Simulation summary

Crystal; Symmetry; Case; Functional; Remark; Result; measured
SrZnInSi2; Imm2; -; WC; -; density of states within about 0.2 eV of the Fermi level 0.238 states/eV per atom; -
NiAg2In; I4/mmm; -; optB86b-vdW; -; density of states within about 0.2 eV of the Fermi level 0.449 states/eV per atom; -
Sc2InC; R-3m; -; HISS; -; "density of states within about 0.2 eV of the Fermi level 0.173 states/eV per atom; mean Fermi velocity 7.503 10⁵ m/s"; -
L12 Ni3Fe; Pm-3m; uniaxial [110] strain of -1%; OFR2; -; "density of states within about 0.2 eV of the Fermi level 0.706 states/eV per atom; mean Fermi velocity 3.201 10⁵ m/s; spin polarisation near the Fermi level -58.45 %; largest spin moment on one atom 2.951 μB"; unstrained Ni3Fe (Cu3Au type, Pm-3m): ordered moment 2.97 μB (for Fe, ordered, neutron diffraction)
LaZnAl; Ima2; -; HISS; -; density of states within about 0.2 eV of the Fermi level 0.317 states/eV per atom; -
Ta2NbC2; C2/c; -; r2SCAN+SOC; -; density of states within about 0.2 eV of the Fermi level 0.347 states/eV per atom; -
LaPtNi; Imma; -; MGGAC; -; density of states within about 0.2 eV of the Fermi level 0.518 states/eV per atom; -
Ru3NiSi2; P-4m2; -; GGA-PBEsol; -; "density of states within about 0.2 eV of the Fermi level 1.050 states/eV per atom; elastic constant C11 248.9 GPa; elastic constant C12 248.9 GPa; elastic constant C13 172.0 GPa; elastic constant C33 326.7 GPa; elastic constant C44 15.42 GPa"; -
NiCoO2; R-3m; +1.2% equibiaxial strain in (0001); HSE; -; "density of states within about 0.2 eV of the Fermi level 0.086 states/eV per atom; energy relative to the unstrained cell 3.177 meV/atom; mean in-plane stress, positive in tension 4.448 GPa"; -
Sn2Si7C; R3m; +1.5% equibiaxial strain in (0001), other strain components zero; OFR2; -; density of states within about 0.2 eV of the Fermi level 0.070 states/eV per atom; -
SrCa3Ge4; Cm; uniaxial [100] strain of -2%; OFR2; -; density of states within about 0.2 eV of the Fermi level 0.389 states/eV per atom; -
CaYCo2Ge2; P-3m1; -; r²SCAN; doubtful: it relaxed to a cell whose proportions differ from the given one's by over 8%; "density of states within about 0.2 eV of the Fermi level 0.877 states/eV per atom; shear modulus (Hill average) 30.87 GPa; Young's modulus (Hill average) 82.83 GPa; elastic constant C11 158.2 GPa; elastic constant C12 101.6 GPa; elastic constant C13 64.01 GPa"; -
TiAu2Cd; Fm-3m; -; GGA-PBEsol; -; "density of states within about 0.2 eV of the Fermi level 0.565 states/eV per atom; mean Fermi velocity 4.682 10⁵ m/s"; -
PtPdNi2Si2; P4mm; -; LDA; -; density of states within about 0.2 eV of the Fermi level 0.147 states/eV per atom; -
Hf2SiO; P63/mmc; +0.5% equibiaxial strain in (0001); HSE; -; "density of states within about 0.2 eV of the Fermi level 0.255 states/eV per atom; energy relative to the unstrained cell 0.595 meV/atom; mean in-plane stress, positive in tension 1.318 GPa"; -
Ag5Cu4; I4/mmm; -; SG4; -; density of states within about 0.2 eV of the Fermi level 0.271 states/eV per atom; -